DFT results

BaCu2F6 (I422, No. 97) was studied in hybrid DFT (HSE06), where its enthalpy of formation equals -2.56 eV per atom.
K2NbO3(OH) (Cm, No. 8) was studied in DFT (r2SCAN), where its enthalpy of formation equals -2.27 eV per atom.
Pd2AlSi2 (I4/mmm, No. 139) was studied in DFT (r2SCAN), where its enthalpy of formation equals -0.19 eV per atom.
Within r2SCAN+rVV10, Al3O4F (R-3) is found to have an enthalpy of formation of -3.43 eV per atom.
Cs2UOCl4 (P4/mmm, No. 123) was studied in DFT (r2SCAN), where its enthalpy of formation equals -2.55 eV per atom.
CaNi2Si2 (I4/mmm, No. 139) was studied in DFT (PBE), where its enthalpy of formation equals -0.65 eV per atom.
Within DFT (r2SCAN), NaCuPdO4 (P2/m, No. 10) is found to have an enthalpy of formation of -0.83 eV per atom.
AgUF6 (P42/m, No. 84) was studied in DFT (PBEsol), where its enthalpy of formation equals -2.81 eV per atom.
Within DFT (r2SCAN), La3SmAl2 (Fmm2, No. 42) is found to have an enthalpy of formation of -0.24 eV per atom.
Within r2SCAN+U+rVV10, MnV3(OH)12 (P1, No. 1) is found to have an enthalpy of formation of -1.56 eV per atom.
Zr6IrPb (Pm-3, No. 200) was studied in DFT (r2SCAN), where its enthalpy of formation equals -0.34 eV per atom.
Within r2SCAN+rVV10, LiHSO4 (P1, No. 1) is found to have an enthalpy of formation of -1.64 eV per atom. Experiment gives LiHSO4 (P21/c) a formation enthalpy of -1143 kJ/mol.
FeNi2Si2 (P-3m1, No. 164) was studied in DFT (r2SCAN), where its enthalpy of formation equals -0.27 eV per atom.
Within DFT (PBEsol), Co3NiH (Pm-3m, No. 221) is found to have an enthalpy of formation of 0.00 eV per atom.
Co2Ni5Si (I4/mmm) was studied in DFT (r2SCAN), where its enthalpy of formation equals -0.19 eV per atom.
Within DFT (r2SCAN), ScOs3B4 (Cmcm, No. 63) is found to have an enthalpy of formation of -0.50 eV per atom.
HfGePo2Te2 (Cm) was studied in vdW-DF-cx, where its enthalpy of formation equals -0.36 eV per atom.
MnIr2Ga4 (I41/a, No. 88) was studied in DFT (r2SCAN), where its enthalpy of formation equals -0.34 eV per atom.
Within r2SCAN+rVV10, Fe3(OH)Cl5 (Cm) is found to have an enthalpy of formation of -1.17 eV per atom.
WB (P-6m2) (no spin) was studied in DFT (PBE), where its enthalpy of formation equals 0.08 eV per atom. As measured, WB (tetragonal, I41/amd) has a formation enthalpy of -71.1 kJ/mol (298 K).
Within r2SCAN+U, Ac2CoMnO6 (C2/m) is found to have an enthalpy of formation of -2.85 eV per atom.
CdMn4O5 (R-3m, No. 166) was studied in r2SCAN+U, where its enthalpy of formation equals -1.83 eV per atom.
LuNiSi (Pnma, No. 62) was studied in DFT (r2SCAN), where its enthalpy of formation equals -0.87 eV per atom.
ReIrSi3 (Pcca, No. 54) (treated as non-magnetic) was studied in DFT (r2SCAN), where its enthalpy of formation equals -0.34 eV per atom.